Calculated properties

WC-type NbN (space group P-6m2) was studied in DFT (r2SCAN), where its heat of formation equals -1.33 eV per atom. When NbN (hexagonal) is measured, the formation enthalpy is -56.8 kcal/mol.
Within r2SCAN+rVV10, the (001) surface of GdTe2 (space group P4/nmm) (ending in Te over Gd) is found to have an isotropic surface stress f (tensile positive) of 2.0 N/m.